DFT results

compound; space group; method; result
Ni3IrGe2Si2; I4mm; PBE; "mass per unit volume 8.993 g cm⁻³; average nearest-neighbor distance ⟨dNN⟩ 2.429 Å; length of lattice vector a 4.632 Å; c-axis length 9.808 Å; mean Ni–neighbor distance (10 nearest neighbors) 2.602 Å; mean Ir–neighbor distance (10 nearest neighbors) 2.617 Å"
Li4Ag4S3O; Imm2; PBE; "mass per unit volume 3.868 g cm⁻³; average nearest-neighbor distance ⟨dNN⟩ 2.205 Å; length of lattice vector a 4.505 Å; unit-cell parameter b 10.29 Å; c-axis length 10.58 Å; mean O–neighbor distance (6 nearest neighbors) 2.141 Å"